Simulation summary

HSE predicts that lithium thorium phosphide (Li$_2$ThP$_2$) (P-3m1) has a calculated minimum direct band gap of 1.97 eV, a calculated band gap in the presence of spin-orbit coupling of 1.66 eV and a calculated lowest direct bandgap including spin-orbit interaction of 1.87 eV.
HSE predicts that chromium uranium selenide (CrUSe$_4$) (P2/m) has a calculated minimum direct band gap of 1.43 eV.
HSE gives K2PtTe2 (Immm) a calculated minimum direct band gap of 1.99 eV, a calculated band gap in the presence of spin-orbit coupling of 1.45 eV and a calculated lowest direct bandgap including spin-orbit interaction of 1.88 eV.
r²SCAN gives Bi$_3$RbO$_4$Cl$_2$ (Amm2) a calculated minimum direct band gap of 3.05 eV and a calculated band gap in the presence of spin-orbit coupling of 2.60 eV.
HSE predicts that rubidium barium arsenide (RbBaAs) (Pnma) has a calculated minimum direct band gap of 1.66 eV and a calculated band gap in the presence of spin-orbit coupling of 1.66 eV.
HSE gives C$_{22}$H$_{24}$N$_4$O$_4$Zn (P-1) a calculated minimum direct band gap of 2.45 eV and a calculated band gap in the presence of spin-orbit coupling of 2.45 eV.
HSE predicts that CaFeTaO5 (C2/c) has a calculated minimum direct band gap of 4.31 eV and a calculated band gap in the presence of spin-orbit coupling of 4.27 eV.
HSE gives NpBr$_4$Cl$_2$ (P-1) a calculated minimum direct band gap of 1.76 eV.